DFT results

Formula	System	Method	Remark	Result
amorphous Al2O3 with 7.2 OH per 100 Å² of surface	reaction MoOF4 → MoOF3* + F* (with one of the surface's OH pulled off it and onto the Mo), surface cell area 1.11 nm²	ωB97M-V//r2SCAN+rVV10	not checked against measurements; one patch of a glass that a learned potential made; the slab has a lower form	ΔE_rxn (separated reactants → adsorbed products) -2.08 eV
β-Si3N4(0001) with 6.0 NH2 and 6.0 NH per nm²	reaction N-H* + N-Hf(NEtMe)3* → (N)2Hf(NEtMe)2* + HNEtMe (later ligand exchange; following N-H* + Hf(NEtMe)4 → N-Hf(NEtMe)3* + HNEtMe; the grafted Hf is bonded to one NH and one NH2 of the surface), 1.50 nm² cell	transition-state theory on rev-vdW-DF2//r2SCAN+rVV10	r2SCAN+rVV10 missed its lab check on barriers	log10 k (k in s⁻¹) at 100 °C 5.8; log10 k (k in s⁻¹) at 200 °C 7.3; log10 k (k in s⁻¹) at 300 °C 8.3; log10 k (k in s⁻¹) at 400 °C 9.0